Formula; Case; Functional; Remark; Core-level O 1s binding energy (from the vacuum level of the adsorbate-free surface, calibrated to one measured line) [eV]; Core-level O 1s binding-energy shift (relative to the substrate's own line) [eV]
a-HfO2 (6.7 OH/nm²); "surface O atom (bonded to 3 Hf, and to Hf of the adsorbate; 2.6 Å below the adsorbate-free surface's top heavy atom) beside the adsorbed product of the step O-H* + O-Hf(NEtMe)3* → (O)2Hf(NEtMe)2* + HNEtMe (earlier: Hf(NEtMe)4 binds at O-H and loses NEtMe as HNEtMe), coverage = 0.84/nm2"; PBEsol ΔSCF on r²SCAN+rVV10 geometries; "its lab check passed, but had no case like this; one small patch, and a learned potential made the glass; the product may have lower forms"; 534.98; 0.47
hydroxylated α-cristobalite SiO2(101) (single silanols, 4.9 OH/nm²); "surface O atom (bonded to H and Si, and to Ni of the adsorbate; 0.4 Å below the adsorbate-free surface's top heavy atom) beside the adsorbed product of the step O-H* + Ni(iPr-amd)2 → O-Ni(iPr-amd)* + HiPr-amd (iPr-amd = N,N'-diisopropylacetamidinato), coverage = 0.61/nm2"; PBEsol ΔSCF on r²SCAN+rVV10 geometries; "its lab check passed, but had no case like this; the product may have lower forms"; 539.06; 1.11